{"formula": "amorphous In-Ga-Zn-O (In:Ga:Zn = 1:2:1)", "case": "O atom (bonded to 1 In and 2 Ga; 2.71 Å from the defect) at an O vacancy holding one H (charge -1; as H on metal; the missing O was bonded to 3 In and 1 Ga; nearest metals Ga at 2.3 Å, In at 2.3 Å, In at 2.4 Å, In at 2.5 Å and Zn at 3.1 Å)", "xc": "HSE06 on r2SCAN geometries", "remark": "such values missed their lab check; a learned potential made the glass; it may ionize in a larger cell; metals trap two of the electrons, and in HSE06 such forms are almost never as stable as charge +1; includes a lasting rearrangement of the glass", "quadrupole coupling C_Q of ¹⁷O [MHz]": 6.08}
{"formula": "low-density amorphous InGaZnO4 (5.53 g/cm³)", "case": "O atom (bonded to 3 In and 1 Ga; 2.69 Å from the defect) at interstitial H (charge -1; as H on metal; nearest metals Zn at 1.6 Å, Ga at 2.0 Å, Zn at 3.0 Å, Zn at 3.1 Å and In at 3.2 Å)", "xc": "r²SCAN", "remark": "such values missed their lab check; a learned potential made the glass; usually not the lowest form at this charge", "quadrupole coupling C_Q of ¹⁷O [MHz]": -2.99, "field-gradient asymmetry η": 0.18}
{"formula": "amorphous In-Ga-Zn-O (In:Ga:Zn = 2:1:2)", "case": "O atom (bonded to 1 In, 1 Ga and 1 Zn at 1.93 to 2.08 Å), melt-quench model no. 3, without defects", "xc": "r²SCAN", "remark": "such values missed their lab check; a learned potential made the glass", "quadrupole coupling C_Q of ¹⁷O [MHz]": 3.50, "field-gradient asymmetry η": 0.50}
{"formula": "amorphous In-Ga-Zn oxide (In:Ga:Zn = 3:1:1)", "case": "O atom (bonded to 4 In; 2.83 Å from the defect) at an O vacancy holding one H (charge -1; as H on metal; the missing O was bonded to 3 In; nearest metals In at 1.8 Å, In at 2.0 Å, In at 2.5 Å, Zn at 2.6 Å and In at 3.6 Å)", "xc": "LAK on r2SCAN geometries", "remark": "such values missed their lab check; a learned potential made the glass; metals trap two of the electrons, and in HSE06 such forms are almost never as stable as charge +1", "quadrupole coupling C_Q of ¹⁷O [MHz]": 3.25}
{"formula": "amorphous In-Ga-Zn-O (In:Ga:Zn = 2:2:1)", "case": "O atom (bonded to 1 In, 2 Ga and 2 Zn at 2.06 to 2.24 Å), melt-quench model no. 3, without defects", "xc": "LAK on r2SCAN geometries", "remark": "such values missed their lab check; a learned potential made the glass", "quadrupole coupling C_Q of ¹⁷O [MHz]": 2.30}
{"formula": "amorphous In-Ga-Zn-O (In:Ga:Zn = 2:1:1)", "case": "O atom (bonded to 1 In, 1 Ga and 1 Zn; 3.07 Å from the defect) at an O vacancy (charge +2; the missing O was bonded to 1 In and 2 Ga; nearest metals Ga at 2.3 Å, In at 2.5 Å, Ga at 2.6 Å, In at 3.1 Å and In at 3.6 Å)", "xc": "r²SCAN", "remark": "such values missed their lab check; a learned potential made the glass", "quadrupole coupling C_Q of ¹⁷O [MHz]": 5.38, "field-gradient asymmetry η": 0.34}
{"formula": "amorphous In-Ga-Zn-O (In:Ga:Zn = 3:1:2)", "case": "O atom (bonded to 3 In; 3.87 Å from the defect) at an O vacancy (charge +2; the missing O was bonded to 3 In and 1 Zn; nearest metals In at 2.4 Å, In at 2.4 Å, In at 2.4 Å, Zn at 2.9 Å and In at 3.2 Å)", "xc": "r²SCAN", "remark": "such values missed their lab check; a learned potential made the glass", "quadrupole coupling C_Q of ¹⁷O [MHz]": 4.02, "field-gradient asymmetry η": 0.86}
{"formula": "amorphous In-Zn mixed oxide with a molar In-to-Zn ratio of 2:1", "case": "O atom (bonded to 2 In and 1 Zn; 2.47 Å from the defect) at interstitial H (charge -1; as H on metal; nearest metals Zn at 1.7 Å, In at 1.8 Å, Zn at 3.0 Å, In at 3.2 Å and In at 3.3 Å)", "xc": "r²SCAN", "remark": "such values missed their lab check; a learned potential made the glass; usually not the lowest form at this charge", "quadrupole coupling C_Q of ¹⁷O [MHz]": 3.39, "field-gradient asymmetry η": 0.20}
{"formula": "amorphous In-Ga mixed oxide with a molar In-to-Ga ratio of 1:1", "case": "O atom (bonded to 2 In and 1 Ga; 3.68 Å from the defect) at interstitial H (charge +1; as a hydroxyl; nearest metals Ga at 2.4 Å, In at 2.7 Å, Ga at 2.8 Å, In at 2.9 Å and In at 3.1 Å)", "xc": "HSE06 on r2SCAN geometries", "remark": "such values missed their lab check; a learned potential made the glass; includes a lasting rearrangement of the glass", "quadrupole coupling C_Q of ¹⁷O [MHz]": 6.25}
{"formula": "amorphous In-Ga-Zn-O (In:Ga:Zn = 1:3:2)", "case": "O atom (bonded to 2 Ga and 1 Zn; 3.95 Å from the defect) at interstitial H (charge +1; as a hydroxyl; nearest metals Ga at 2.5 Å, Zn at 2.7 Å, In at 2.8 Å, Ga at 3.4 Å and Ga at 3.4 Å)", "xc": "LAK on r2SCAN geometries", "remark": "such values missed their lab check; a learned potential made the glass", "quadrupole coupling C_Q of ¹⁷O [MHz]": 4.29}
{"formula": "amorphous-phase Ga2O3", "case": "O atom (bonded to 3 Ga at 1.84 to 1.99 Å), melt-quench model no. 1, without defects", "xc": "LAK on r2SCAN geometries", "remark": "such values missed their lab check; a learned potential made the glass; the sign means little, as η is near 1", "quadrupole coupling C_Q of ¹⁷O [MHz]": 2.74}
{"formula": "amorphous Ga-Zn oxide (Ga:Zn = 1:5)", "case": "O atom (bonded to 4 Zn at 1.96 to 2.10 Å), defect-free, quenched sample 2", "xc": "r²SCAN", "remark": "such values missed their lab check; a learned potential made the glass", "quadrupole coupling C_Q of ¹⁷O [MHz]": 5.17, "field-gradient asymmetry η": 0.37}
{"formula": "amorphous In-Ga-Zn-O (In:Ga:Zn = 1:1:4)", "case": "O atom (bonded to 1 In, 1 Ga and 1 Zn at 1.79 to 2.09 Å), melt-quench model no. 4, without defects", "xc": "HSE06 on r2SCAN geometries", "remark": "such values missed their lab check; a learned potential made the glass", "quadrupole coupling C_Q of ¹⁷O [MHz]": 4.48}
{"formula": "amorphous In-Zn oxide (In:Zn = 1:3)", "case": "O atom (bonded to 3 In and 1 Zn; 3.88 Å from the defect) at an O vacancy (charge 0; the missing O was bonded to 2 In and 2 Zn; nearest metals Zn at 1.5 Å, In at 1.9 Å, In at 2.4 Å, Zn at 2.6 Å and Zn at 3.0 Å)", "xc": "HSE06 on r2SCAN geometries", "remark": "such values missed their lab check; a learned potential made the glass; it may ionize in a larger cell; includes a lasting rearrangement of the glass", "quadrupole coupling C_Q of ¹⁷O [MHz]": 1.86}
{"formula": "amorphous In-Ga-Zn-O (In:Ga:Zn = 5:1:6)", "case": "O atom (bonded to 3 In and 1 Zn; 2.70 Å from the defect) at an O vacancy holding one H (charge -1; as H on metal; the missing O was bonded to 2 In and 2 Zn; nearest metals Zn at 1.9 Å, In at 2.1 Å, In at 2.1 Å, Zn at 2.5 Å and In at 3.2 Å)", "xc": "HSE06 on r2SCAN geometries", "remark": "such values missed their lab check; a learned potential made the glass; it may ionize in a larger cell; metals trap two of the electrons, and in HSE06 such forms are almost never as stable as charge +1", "quadrupole coupling C_Q of ¹⁷O [MHz]": -1.89}
{"formula": "amorphous In-Ga-Zn-O (In:Ga:Zn = 1:1:2)", "case": "O atom (bonded to 1 In, 1 Ga and 1 Zn; 2.94 Å from the defect) at interstitial H (charge -1; as a hydroxyl; nearest metals Ga at 2.5 Å, Zn at 2.8 Å, In at 2.9 Å, Ga at 3.0 Å and Zn at 3.3 Å)", "xc": "HSE06 on r2SCAN geometries", "remark": "such values missed their lab check; a learned potential made the glass; metals trap two of the electrons, and in HSE06 such forms are almost never as stable as charge +1; includes a lasting rearrangement of the glass", "quadrupole coupling C_Q of ¹⁷O [MHz]": 5.65}
{"formula": "amorphous In2O3", "case": "O atom (bonded to 3 In; 2.69 Å from the defect) at interstitial H (charge -1; as H on metal; nearest metals In at 1.9 Å, In at 1.9 Å, In at 2.7 Å, In at 2.7 Å and In at 3.4 Å)", "xc": "LAK on r2SCAN geometries", "remark": "such values missed their lab check; a learned potential made the glass; usually not the lowest form at this charge; includes a lasting rearrangement of the glass", "quadrupole coupling C_Q of ¹⁷O [MHz]": 4.76}
{"formula": "amorphous Ga-Zn oxide (Ga:Zn = 1:1)", "case": "O atom (bonded to 3 Ga; 3.50 Å from the defect) at interstitial H (charge -1; as a hydroxyl; nearest metals Zn at 2.5 Å, Ga at 2.6 Å, Zn at 2.6 Å, Zn at 2.6 Å and Zn at 2.6 Å)", "xc": "LAK on r2SCAN geometries", "remark": "such values missed their lab check; a learned potential made the glass; it may ionize in a larger cell; metals trap two of the electrons, and in HSE06 such forms are almost never as stable as charge +1; includes a lasting rearrangement of the glass", "quadrupole coupling C_Q of ¹⁷O [MHz]": 5.39}
{"formula": "amorphous In-Ga-Zn-O (In:Ga:Zn = 2:3:1)", "case": "O atom (bonded to 1 Ga and 3 Zn at 1.88 to 2.11 Å), melt-quench model no. 1, without defects", "xc": "r²SCAN", "remark": "such values missed their lab check; a learned potential made the glass", "quadrupole coupling C_Q of ¹⁷O [MHz]": -2.12, "field-gradient asymmetry η": 0.82}